First-principles data

YP5 (P21/m), +2% uniaxial strain along [100] by AM05 (remark: doubtful: the gap is so narrow that the bands may be crossed or inverted) -> calculated direct gap E$_{g}$,dir 0.730 eV
B19 TiPd (Pmma) by OFR2 -> electronic density of states near the Fermi level (within about 0.4 eV) 1.118 states/eV per atom
RbCs$_{3}$OCl$_{2}$ (Immm) by AM05 (remark: without LO-TO splitting) -> highest phonon wavenumber at q = 0 (without LO–TO splitting) 212 cm^-1
Cd2MgS2Se (Imm2) by LDA (remark: doubtful: it includes the strain energy of another functional's geometry) -> heat of formation -0.88 eV per atom
SrPtP$_{6}$ (strontium platinum phosphide) (C2/m) by PBEsol -> VRH shear modulus G 27.37 GPa, VRH-averaged elastic modulus E 69.50 GPa, Poisson's ratio (Voigt–Reuss–Hill average) 0.270, speed of sound (longitudinal, polycrystalline) 4.311 km s⁻¹, S-wave velocity of the polycrystalline material 2.421 km s⁻¹, θ$_{D}$^el 291.5 K
CaNiN (calcium nickel nitride) (P4/mmm), +1.6% uniaxial strain along [001], other dimensions held by PBEsol -> electronic density of states near the Fermi level (within about 0.2 eV) 0.528 states/eV per atom, Fermi-surface average of v$_{F}$ 4.321 10⁵ m/s, E$_{strain}$ 5.737 meV per atom, uniaxial stress (+ tensile, − compressive) 7.752 GPa
TiV$_{2}$NbO$_{8}$ (titanium vanadium niobium oxide) (P2/m) by PBEsol -> volume 10.5 Å3/atom
NdAlH$_{6}$ (neodymium aluminum hydride) (R-3m) by SevenNet-l3i5 (machine-learned potential) (remark: not the ground state) -> heat of formation -0.28 eV per atom